[LAK + Boltzmann transport with a constant mean free path] LuOs2Si2 (space group I4/mmm), r2SCAN structure (remark: not checked against measurements): [ρ(B) − ρ(0)]/ρ(0) (orbital, B ⊥ J, mean of three axes, Bλ = 100 T nm) = 0.71 %, [ρ(B) − ρ(0)]/ρ(0) (orbital, B ⊥ J, mean of three axes, Bλ = 1000 T nm) = 21 %, longitudinal Lorentz-force magnetoresistance Δρ/ρ0 (three-axis mean, B × mean free path = 100 T nm) = 0.30 %, longitudinal Lorentz-force magnetoresistance Δρ/ρ0 (three-axis mean, B × mean free path = 1000 T nm) = 8.9 %
[r²SCAN] boron nitride (BN) (space group No. 216), Fe-on-B substitution, neutral charge state, spin magnetic moment 5 μB: diagonal element of the isotropic on-site force-constant matrix of Fe = 34.9 eV/Å²
[ωB97M-V/SMD//B3LYP-D4 with 12 explicit outer waters] the aqueous equilibrium [Cd(H2O)7]²⁺ + Cl⁻ ⇌ [CdCl(H2O)5]⁺ + 2 H2O (remark: this method missed its lab check; the method's mean absolute error on like measurements is 1.8 log units): lg K for complex formation at 25 °C = 3.5, standard reaction free energy ΔG° at 25 °C = -20.0 kJ/mol
[r²SCAN] amorphous In-Zn oxide (In:Zn = 5:1), In atom (bonded to 5 O; 3.73 Å from the defect) at an O vacancy holding one H (charge +1; as H on metal; the missing O was bonded to 1 In and 2 Zn; nearest metals In at 1.8 Å, Zn at 2.1 Å, Zn at 2.7 Å, In at 3.6 Å and In at 3.6 Å) (remark: such values missed their lab check, which had only other elements; a learned potential made the glass): C_Q(¹¹⁵In) = 228 MHz, quadrupolar asymmetry parameter ηQ = 0.41